Calculated properties

Calculations on the Ti3SiO(131) surface (space group No. 63) with r²SCAN yield a surface energy σ of 1.9 J/m². Calculations on the (013) surface of Na2NiVF7 (space group Imma) with r²SCAN (remark: may be polar) yield a surface energy σ of 0.7 J/m². With r2SCAN+rVV10, we obtain for the AlZr3N(010) surface (space group No. 63) a surface energy σ of 2.2 J/m². With r2SCAN+rVV10, we obtain for the (100) surface of HfGeS3 (space group Pnma) a surface energy σ of 0.3 J/m². Calculations on the Nb6Si5(211) surface (space group No. 72) with r²SCAN yield a surface energy σ of 2.3 J/m². Calculations on the (131) surface of Ti3S (space group Cmcm) with r²SCAN yield a surface energy σ of 1.9 J/m². Calculations on the ordered In0.5Ga0.5O(0001) surface (space group No. 155) with r²SCAN yield a surface energy σ of 0.4 J/m². With GGA-PBEsol, we obtain for the (112) surface of Ba2PtSb2 (space group C2/m) a surface energy σ of 0.5 J/m². With r²SCAN, we obtain for the ReNa2O3(10-12) surface (space group No. 193) a surface energy σ of 0.6 J/m². Calculations on the HgAgBr3(201) surface (space group No. 12) with r2SCAN+D4 yield a surface energy σ of 0.2 J/m². Calculations on the (021) surface of LaRhIn2 (space group Cmcm) with r²SCAN yield a surface energy σ of 0.9 J/m². Calculations on the Sn4In8Cd3CoAs16(101) surface (space group No. 119) with r2SCAN+rVV10 yield a surface energy σ of 0.8 J/m². Calculations on the Bi4Sc5Te(001) surface (space group No. 87) with r2SCAN+rVV10 yield a surface energy σ of 0.6 J/m². Calculations on the (10-14) surface of Sn16SeS31 (space group R3m) with r²SCAN (remark: may be polar) yield a surface energy σ of 0.5 J/m². Calculations on the Zr4BiTe3(001) surface (space group No. 59) with r²SCAN yield a surface energy σ of 0.1 J/m². With r²SCAN, we obtain for the Fe8Mn(105) surface (space group No. 139) a surface energy σ of 2.5 J/m². Calculations on the ZrIn7Ag8Te8Se8(100) surface (space group No. 5) with r2SCAN+rVV10 yield a surface energy σ of 0.4 J/m². Calculations on the (010) surface of Ta2O5 (space group Pmmn) with r²SCAN yield a surface energy σ of 0.8 J/m². With r2SCAN+rVV10, we obtain for the (001) surface of Ag2HgSnSeS3 (space group Cm) (remark: may be polar) a surface energy σ of 1.0 J/m². With r2SCAN+rVV10, we obtain for the HgCuAgGeTe4(103) surface (space group No. 82) a surface energy σ of 0.5 J/m². Calculations on the ZnGeTeO6(11-22) surface (space group No. 163) with r²SCAN yield a surface energy σ of 1.0 J/m². Calculations on the (113) surface of BaLaCuO2(BO3) (space group P4bm) with r²SCAN (remark: may be polar) yield a surface energy σ of 1.1 J/m². Calculations on the (112) surface of Ni5Si2 (space group P4/mmm) (no spin) with r²SCAN yield a surface energy σ of 2.0 J/m². With r²SCAN, we obtain for the (12-32) surface of LaBiO3 (space group R3c) a surface energy σ of 0.7 J/m².